First-principles data

ferromagnetic Ni(100) with subsurface interstitial H, 1.8 H atoms/nm², most stable site 2.15 to 4.3 Å deep / rev-vdW-DF2 / maximum relaxation distance of any host atom: 0.06 angstrom / E_strain(host): 0.07 eV
F/NiSi2(111) (Si-terminated surface), the most weakly bound atom of an adsorbed layer of 9.8 F atoms/nm² (5 per cell), with the others left on the surface, most stable site / rev-vdW-DF2 (remark: metastable, as a structure with another adatom moved lies lower) / largest F-induced displacement of a host atom (all F atoms in the cell combined): 0.85 angstrom / host-lattice strain energy per cell due to all F atoms: 1.14 eV